{"compound": "ScTi2InN", "space_group": "P4/mmm", "method": "PBEsol", "lowest optical-branch frequency at the BZ center (negative for an imaginary mode) [cm⁻¹]": 150.1}
{"compound": "Al4Ga3InP8", "space_group": "No. 160", "method": "MACE-MPA-0+D3(BJ) (machine-learned potential)", "lowest optical-branch frequency at the BZ center (negative for an imaginary mode) [cm⁻¹]": 36.34}
{"compound": "CoPt5", "space_group": "No. 123", "method": "MACE-MPA-0 (machine-learned potential)", "lowest optical-branch frequency at the BZ center (negative for an imaginary mode) [cm⁻¹]": 53.86}
{"compound": "AgAl5Cu4", "space_group": "No. 123", "method": "PET-OMat-S (machine-learned potential)", "lowest optical-branch frequency at the BZ center (negative for an imaginary mode) [cm⁻¹]": 35.35}
{"compound": "CuNi2Sn", "space_group": "No. 59", "method": "PET-OMat-S (machine-learned potential)", "lowest optical-branch frequency at the BZ center (negative for an imaginary mode) [cm⁻¹]": 73.89}
{"compound": "Co2NiSn", "space_group": "P4/mmm", "method": "HSE06", "lowest optical-branch frequency at the BZ center (negative for an imaginary mode) [cm⁻¹]": 127.5}
{"compound": "GeNb2Si2Ti3Zr", "space_group": "No. 38", "method": "PET-MAD-S 1.6 (machine-learned potential)", "lowest optical-branch frequency at the BZ center (negative for an imaginary mode) [cm⁻¹]": 135.6}
{"compound": "CLi2N2", "space_group": "No. 139", "system": "ε_biax = +0.5% in the (001) plane", "method": "PBEsol", "lowest optical-branch frequency at the BZ center (negative for an imaginary mode) [cm⁻¹]": 287.6, "direction-averaged optical dielectric constant": 2.751, "n_∞ (orientational average)": 1.659, "n_e − n_o": 0.452}
{"compound": "Co3Fe2Mn5", "space_group": "No. 123", "method": "PET-OMat-S (machine-learned potential)", "lowest optical-branch frequency at the BZ center (negative for an imaginary mode) [cm⁻¹]": 87.23}
{"compound": "Ge2NiPdPt2", "space_group": "No. 115", "method": "MACE-MPA-0 (machine-learned potential)", "lowest optical-branch frequency at the BZ center (negative for an imaginary mode) [cm⁻¹]": 37.25}
{"compound": "CMn8", "space_group": "No. 225", "method": "MACE-MPA-0 (machine-learned potential)", "lowest optical-branch frequency at the BZ center (negative for an imaginary mode) [cm⁻¹]": 60.24}
{"compound": "Hf2Nb3MoC4", "space_group": "P3m1", "method": "PET-OMat-S (machine-learned potential)", "lowest optical-branch frequency at the BZ center (negative for an imaginary mode) [cm⁻¹]": -51.00}
{"compound": "NSr2", "space_group": "No. 166", "system": "at the lattice parameters of Ca2N", "method": "rev-vdW-DF2", "lowest optical-branch frequency at the BZ center (negative for an imaginary mode) [cm⁻¹]": 114.5}
{"compound": "AsLiNi", "space_group": "No. 216", "method": "PBEsol", "lowest optical-branch frequency at the BZ center (negative for an imaginary mode) [cm⁻¹]": 220.6}
{"compound": "NaTiSe4", "space_group": "P21/c", "system": "+3% biaxial strain in the (010) plane, other dimensions held", "method": "PBEsol", "lowest optical-branch frequency at the BZ center (negative for an imaginary mode) [cm⁻¹]": 27.91}
{"compound": "BaZn2O3", "space_group": "Immm", "method": "LDA", "lowest optical-branch frequency at the BZ center (negative for an imaginary mode) [cm⁻¹]": 95.47}
{"compound": "Sr4ZnO5", "space_group": "I4", "method": "MACE-MPA-0 (machine-learned potential)", "lowest optical-branch frequency at the BZ center (negative for an imaginary mode) [cm⁻¹]": -99.71}
{"compound": "Ag2Co2Cu3", "space_group": "No. 160", "method": "PET-OMat-S (machine-learned potential)", "lowest optical-branch frequency at the BZ center (negative for an imaginary mode) [cm⁻¹]": 38.73}
{"compound": "Cl5Sb", "space_group": "No. 14", "system": "under an applied pressure of 2 GPa", "method": "r²SCAN+D3(BJ)", "lowest optical-branch frequency at the BZ center (negative for an imaginary mode) [cm⁻¹]": 32.74}
{"compound": "Al4Co2CuPt", "space_group": "No. 166", "method": "PET-OMat-S (machine-learned potential)", "lowest optical-branch frequency at the BZ center (negative for an imaginary mode) [cm⁻¹]": 78.12}
{"compound": "Ir5Sc4Y", "space_group": "No. 123", "method": "PET-OMat-S (machine-learned potential)", "lowest optical-branch frequency at the BZ center (negative for an imaginary mode) [cm⁻¹]": 49.39}
{"compound": "F6HfLiRb", "space_group": "No. 149", "method": "vdW-DF-C09", "lowest optical-branch frequency at the BZ center (negative for an imaginary mode) [cm⁻¹]": 59.29}
{"compound": "TiCoCu", "space_group": "I4mm", "method": "MACE-MPA-0 (machine-learned potential)", "lowest optical-branch frequency at the BZ center (negative for an imaginary mode) [cm⁻¹]": 165.8}
{"compound": "CuPtW6", "space_group": "No. 123", "method": "EAM (force field)", "lowest optical-branch frequency at the BZ center (negative for an imaginary mode) [cm⁻¹]": 74.12}
{"compound": "Ag2AlCaSe4", "space_group": "No. 23", "method": "PET-OMat-S (machine-learned potential)", "lowest optical-branch frequency at the BZ center (negative for an imaginary mode) [cm⁻¹]": 41.63}
{"compound": "Mg3Si2Y3Zn", "space_group": "No. 189", "method": "PBEsol", "lowest optical-branch frequency at the BZ center (negative for an imaginary mode) [cm⁻¹]": 120.4}
{"compound": "BeNiS4Zn2", "space_group": "No. 121", "method": "PET-OMat-S (machine-learned potential)", "lowest optical-branch frequency at the BZ center (negative for an imaginary mode) [cm⁻¹]": 97.52}
{"compound": "CsH2O8P2Sc", "space_group": "No. 14", "system": "+3% [100] uniaxial strain", "method": "r²SCAN+D3(BJ)", "lowest optical-branch frequency at the BZ center (negative for an imaginary mode) [cm⁻¹]": 37.38, "direction-averaged optical dielectric constant": 2.734, "n_∞ (orientational average)": 1.654}
{"compound": "rock-salt FNa", "space_group": "No. 225", "system": "ε_biax = +1.6% in the (001) plane", "experimental value": "unstrained FNa (Fm-3m): refractive index = 1.3255 (at 589 nm, 293 K); unstrained FNa (rocksalt, Fm-3m): electronic permittivity = 1.74 (long-wavelength electronic)", "method": "PBEsol", "lowest optical-branch frequency at the BZ center (negative for an imaginary mode) [cm⁻¹]": 213.9, "direction-averaged optical dielectric constant": 1.877, "n_∞ (orientational average)": 1.370, "n_e − n_o": -0.004}
{"compound": "Ca4ClS2Sb", "space_group": "No. 139", "method": "PET-OMAD-S (machine-learned potential)", "lowest optical-branch frequency at the BZ center (negative for an imaginary mode) [cm⁻¹]": 65.64}
{"compound": "In6IrSeTe", "space_group": "No. 190", "method": "PET-MAD-S 1.6 (machine-learned potential)", "lowest optical-branch frequency at the BZ center (negative for an imaginary mode) [cm⁻¹]": 30.18}
{"compound": "C16H10ZnN4O2", "space_group": "No. 2", "method": "rVV10", "lowest optical-branch frequency at the BZ center (negative for an imaginary mode) [cm⁻¹]": -98.96}